Q: What does r2SCAN, with a whole hole give for VCr3Al2 (P4mm) (element: Al, hole: whole)?
A: The σ_abs at the first Al K-edge XAS peak (FCH) is 0.244 Mb.

Task: estimate the r2SCAN, with a whole hole result for NbV3Cr4Al4 (P-3m1) (element: Al, hole: whole).
Answer: σ_abs at the first Al K-edge XAS peak (FCH) 0.240 Mb